HSE06 run on monoclinic HfO₂ (No. 14), Nb-S pair (Nb_Hf–S_O), charge -1, spin 1, on the O site with 3 Hf at a mean 2.08 Å, about C1 symmetry, nucleus: Hf with 7 O at 2.05 to 2.26 Å, 3.31 Å from the atom with the most spin (remark: hardly checked against measurements for such a metal; the isotropic part lacks core polarization) finished: ¹⁷⁷Hf Fermi contact hyperfine interaction = 4.79 MHz, ¹⁷⁷Hf anisotropic hyperfine parameter b (A∥ = a + 2b) = -0.12 MHz